First-principles data

Compound & Symmetry & Case & Functional & Result \\
\hline
Ru6NiAl7 & R-3 & Si substituting for Al (next to 1 Ni and 7 Ru), 1 in 14 & r²SCAN & lattice parameter a 11.09 Å; c 5.121 Å; avg. dopant–NN distance (8 neighbors) 2.516 Å; volume change per atom -0.658 % \\
GdLa2O3 & P-3m1 & - & PBEsol & lattice parameter a 3.523 Å; c 8.762 Å; theoretical density 8.518 g/cm³; avg. NN distance rNN 2.456 Å; smallest interatomic separation 2.394 Å \\
Ge3STe2 & P1 & P substituting for S (site 2 of 2), 1 in 8 & PBEsol & lattice parameter a 4.202 Å; unit-cell edge length b 7.059 Å; c 10.54 Å; avg. dopant–NN distance (3 neighbors) 2.486 Å; volume change per atom -0.918 % \\
Ca2Rh4Sn3Sb & C222 & Ga substituting for Sn (4-fold site), 1 in 9 & r²SCAN & lattice parameter a 6.324 Å; unit-cell edge length b 6.322 Å; c 10.54 Å; avg. dopant–NN distance (4 neighbors) 2.508 Å; volume change per atom -1.283 % \\